DFT results

rVV10 run on tetragonal MoSbBi [I4/mmm, tetragonal], pressurized to 1 GPa finished: lowest optical phonon at the zone centre (negative if imaginary) = 13.13 cm⁻¹
GFN1-xTB (tight binding) run on tetragonal SnGeSi6 [P-42m, tetragonal], (001) biaxial strain, ε = -1.2% finished: lowest optical phonon at the zone centre (negative if imaginary) = 57.61 cm⁻¹
GGA-PBEsol run on orthorhombic Cd4ZnS2Se3 [Imm2, orthorhombic] finished: lowest optical phonon at the zone centre (negative if imaginary) = 36.04 cm⁻¹
GGA-PBEsol run on orthorhombic CdZnSeTe [I212121, orthorhombic], pressurized to 4 GPa finished: lowest optical phonon at the zone centre (negative if imaginary) = 32.99 cm⁻¹
GGA-PBEsol run on LiYS2 [I41/amd] finished: lowest optical phonon at the zone centre (negative if imaginary) = 105.6 cm⁻¹
r²SCAN run on rhombohedral LuTiN2 [R-3m, rhombohedral] finished: lowest optical phonon at the zone centre (negative if imaginary) = 163.8 cm⁻¹, resistivity from phonons at 300 K (in the basal plane) = 20.42 μΩ cm, resistivity from phonons at 300 K (along c) = 16.22 μΩ cm, electron-phonon coupling constant λ = 0.482, electrons' mean free path at 300 K = 5.857 nm
HSE06 run on Zr3AgAl3Si2 [P-62m] finished: lowest optical phonon at the zone centre (negative if imaginary) = -50.93 cm⁻¹
rVV10 run on monoclinic SnSeS [P2/m, monoclinic] finished: lowest optical phonon at the zone centre (negative if imaginary) = 59.83 cm⁻¹
GGA-PBEsol run on rhombohedral In7P2As2Sb3 [R3m, rhombohedral] finished: lowest optical phonon at the zone centre (negative if imaginary) = 21.57 cm⁻¹
HSE12s run on EuMn2Bi2 [P-3m1] (remark: not the ground state) finished: lowest optical phonon at the zone centre (negative if imaginary) = 50.37 cm⁻¹
GGA-PBEsol run on orthorhombic TiV2Sb [Ama2, orthorhombic] finished: lowest optical phonon at the zone centre (negative if imaginary) = 94.00 cm⁻¹
GGA-PBEsol run on tetragonal RhPdZnAl [P4mm, tetragonal], under uniaxial strain of +3% in the [110] direction, other dimensions fixed finished: lowest optical phonon at the zone centre (negative if imaginary) = 108.4 cm⁻¹
r²SCAN run on cubic ZrNbV4 [F-43m, cubic], -1% axial strain in the [111] direction finished: lowest optical phonon at the zone centre (negative if imaginary) = 153.4 cm⁻¹
GFN1-xTB (tight binding) run on laitakarite (Bi4Se3) [R-3m, rhombohedral], (0001) biaxial strain, ε = +2% finished: lowest optical phonon at the zone centre (negative if imaginary) = 23.91 cm⁻¹
HSE06+D3(BJ) run on monoclinic Zr2TiS3H3Cl3 [Cm, monoclinic] finished: lowest optical phonon at the zone centre (negative if imaginary) = 142.4 cm⁻¹
r²SCAN run on monoclinic Sc6NiRu2Ir3 [C2/m, monoclinic] finished: lowest optical phonon at the zone centre (negative if imaginary) = 102.7 cm⁻¹